According to r2SCAN molecular dynamics, one impact of a neutral 25 eV Kr atom on bare Cu(111) (incident along the normal, on a line that passes 0.71 Å from Cu at the top and 1.90 Å from Cu at the top, slab at 0 K) (remark: one trajectory, not a mean) has an exit energy of the reflected Kr of 1.29 eV, a Kr energy retention on reflection of 5.2 %, a final polar angle of the scattered Kr atom relative to the surface normal of 1 deg and a Kr scattering angle on reflection (0 = undeflected) of 179 deg.